Simulation summary

With optB88-vdW, we obtain for rock-salt HfN (Fm-3m) (+1.8% shear strain between [110] and [001]) a lowest optical phonon at the zone centre (negative if imaginary) of 483.7 cm⁻¹.
Calculations on Pd₈Pt₂NbTa (C2/m, #12) (+1.5% strain applied along the [100] axis) with r²SCAN+SOC yield a density of states within about 0.4 eV of the Fermi level of 0.596 states/eV per atom.
With LDA+U, we obtain for Mg3Zn2Se2Te3 (R3m) a mean electron mass of 0.15 m_e.
Calculations on PbSrO₂ (Pmmn, #59) with HSE yield a theoretical band gap of 2.07 eV.